| compound | symmetry | case | method | result |
|---|---|---|---|---|
| YGaF6 | Fm-3m | +2% biaxial strain in the (001) plane | PBEsol | lowest optical phonon at the zone centre (negative if imaginary) 52.35 cm⁻¹; mean electronic relative permittivity 2.067; long-wavelength refractive index (mean over directions) 1.438; birefringence (extraordinary less ordinary index) -0.004 |
| tetragonal BeHg2MgTe4 | P-4m2, #115 | - | TPSS | hole mass (harmonic mean over directions) 0.178 m_e |